According to PET-MAD-S 1.6+D3(BJ) (machine-learned potential), the point defect Zn_Cu in CuInTe2 (copper indium ditelluride) (#122) (1 out of 8) has a substitution energy E_sub of -0.42 eV.
According to OFR2, the (100) surface of Bi2RhCa (#129) (9.0 Å slab) has a work function φ of 3.69 eV.
According to BEEF-vdW, ZnCu2GeSe3Te (#38) (remark: doubtful: it includes the strain energy of another functional's geometry) has a formation energy from the elements of -0.28 eV atom⁻¹.
At the HISS level, the (10-10) surface of Na2ThF6 (P321) (5.2 Å film) shows a computed electronic band gap of 9.08 eV.
According to optPBE-vdW, the neutral point defect Sb_i in Ga4In3Sb7 (#1) (28-atom simulation cell, with respect to the elemental phases) (remark: doubtful: it includes the strain energy of another functional's geometry) has a formation enthalpy of 3.06 eV.
According to r²SCAN+SOC, the (110) surface of In4Pd5Hf (#123) (7.0 Å slab) has a work function φ of 4.42 eV.
At the HSE level, La2Ca3 (#166) (remark: doubtful: it includes the strain energy of another functional's geometry) shows a formation energy from the elements of 0.01 eV atom⁻¹.
According to GGA-PBEsol, a neutral Ar interstitial in H6Cu3NiO6Cl2 (R-3m) (36-atom cell) (remark: doubtful: the cells may be in different spin or electronic states, so their differences needn't come from the stated change) has a net spin magnetisation per cell of 5.569 μ_B.
At the SevenNet-l3i5 (machine-learned potential) level, Y4InGaO (Pm) shows a formation energy from the elements of -1.14 eV atom⁻¹.
At the r²SCAN level, the (100) surface of In2CuPd8 (#12) (20.0 Å slab) shows an E_surf of 1.44 J/m².
At the r²SCAN+D3(BJ)-ATM level, the point defect Cd_Ga (next to 3 As and 1 Te) in Ga5As3Te3 (#25) (1 out of 15) (remark: doubtful: it includes the strain energy of another functional's geometry) shows a substitution energy E_sub of 0.44 eV.
At the BLYP level, the neutral point defect V_O (next to 3 Ge and 1 Mg) in Mg2Ge3O8 (#186) (26-atom simulation cell, with respect to the elemental phases) (remark: doubtful: it includes the strain energy of another functional's geometry) shows a formation enthalpy of 5.05 eV.